Computed values

Measurements on NpF4 (monoclinic, ZrF4 type, C2/c) find a density of 6.8 g/cm³. According to r²SCAN, neptunium(IV) fluoride (NpF4) in Pm-3m has a density of 6.16 g/cm³, an energy above competing phases of 40 meV/atom and a cohesive energy of 5.54 eV/atom.

At the PBE level, Bi3CaK2 in P63/mmc shows a density of 5.67 g/cm³, a cohesive energy of 2.38 eV/atom and a states at Fermi level of 0.26 per eV per atom.

At the r²SCAN+rVV10 level, YNBr in C2/m shows an energy of formation of -1.7 eV/atom.

At the DD-r²SCANH with spin-orbit coupling level, Cu2ZnSiSe4 in Pmn21 shows an excess of the least direct gap over the band gap by DD-r2SCANH of 0.00 eV.